First-principles data

[GGA-PBEsol] Hf5Fe4Ga in P4/mmm, (101) surface, 9.2 Å film (remark: doubtful): density of states within about 0.2 eV of the Fermi level = 0.798 states/eV per atom, spin polarisation near the Fermi level = -1.00 %, largest spin moment on one atom = 1.813 μB
[TASK] AuInTe2 in P21, monoclinic, (1 0 0) facet, 20.5 Å thick: electron affinity = 4.38 eV
[GGA-PBEsol] W5RuIr4 in P4/mmm, tetragonal: lowest optical phonon at the zone centre (negative if imaginary) = 54.20 cm⁻¹
[DFT-LDA] B-Ta2O5, substitutional iridium impurity at the tantalum site, sublattice concentration 1/8: net spin moment of the cell = 2 μB, largest spin moment on one atom = 0.935 μB
[HISS] TaW2S4Se2 in Cm, monoclinic, two-dimensional (2D) nanosheet, thickness of 2 layers (remark: doubtful): work function = 5.71 eV
[HSE06 hybrid DFT] Y2VO5 in C2/c, Sb substituting for V, 1 in 4 (remark: doubtful): calculated widest gap near the Fermi level = 2.405 eV
[GGA-PBEsol] W2RuPt in I4/mmm, neutral Pt-on-W antisite, 32-atom cell, from the pure elements: formation energy = 0.11 eV
[r2SCAN meta-GGA] Ta3NbRu4 in P4/mmm, tetragonal, substitutional platinum impurity at the ruthenium site (site 4 of 4), 12.5% Pt-doped: density of states within about 0.4 eV of the Fermi level = 0.782 states/eV per atom
[PBEsol+D3(BJ)] SrN6 in Fddd, orthorhombic, substitutional oxygen impurity at the nitrogen site (3-fold site), sublattice concentration 1/36 (remark: doubtful: it includes the strain energy of another functional's geometry): substitution energy = -0.54 eV
[GGA-PBEsol] TiNbVIr in F-43m, cubic (remark: without LO-TO splitting): highest zone-center phonon = 278 cm⁻¹
[GGA-PBEsol] Zr10FeSb5 in C2, monoclinic: density of states within about 0.4 eV of the Fermi level = 0.854 states/eV per atom, spin polarisation near the Fermi level = 0.26 %, largest spin moment on one atom = 1.639 μB
[r2SCANh] HgTe in C2, monoclinic: calculated band gap = 0.83 eV; vs measured: HgTe (phase not stated): band gap = 0.0 eV (zero-gap material)
[HSE06 hybrid DFT] ScAuZnIn in F-43m, cubic, (1 1 0) facet, 4.7 Å thick (remark: doubtful): density of states within about 0.2 eV of the Fermi level = 0.441 states/eV per atom
[N12] Mg2Zn6SeSTe6 in Cm: volume = 27.2 Å³ per atom
[BEEF-vdW] Zn4SSe3 in Cm, (010) surface, 7.9 Å film: ionization energy = 6.07 eV
[rMS-RPBEl] MgZn3Te4 in Amm2, orthorhombic, substitutional gold impurity at the zinc site (site 2 of 2), sublattice concentration 1/12 (remark: doubtful: it includes the strain energy of another functional's geometry): substitution energy = 1.26 eV
[r2SCAN meta-GGA] Ti3Ni13 in P-6m2, hexagonal, substitutional iron impurity at the nickel site (next to 8 Ni and 4 Ti), sublattice concentration 1/39: density of states within about 0.4 eV of the Fermi level = 0.765 states/eV per atom, spin polarisation near the Fermi level = -54.52 %, net spin moment of the cell = 12.1 μB, largest spin moment on one atom = 2.640 μB
[vdW-DF3-opt1] BaIrRhB2 in I-4m2, tetragonal: density of states within about 0.4 eV of the Fermi level = 0.274 states/eV per atom
[GGA-PBEsol] BaPt2GeBi in P21/m: bulk modulus = 94 GPa
[MS-PBEl] IrSn in P-3m1, Cd substituting for Ir, 1 in 18: density of states within about 0.4 eV of the Fermi level = 0.398 states/eV per atom
[MVS] YbSn3, (111) film, about 11 Å thick, with In for the outermost Sn: density of states within about 0.2 eV of the Fermi level = 0.549 states/eV per atom
[HISS] Pd3Te2 in R32, rhombohedral: density of states within about 0.2 eV of the Fermi level = 0.280 states/eV per atom
[DSH] Cu2Al2STe3 in C2: calculated band gap = 2.33 eV
[GGA-PBEsol] CaCuBi in F-43m, cubic, (1 1 0) facet, 11.6 Å thick: surface energy = 0.84 J/m²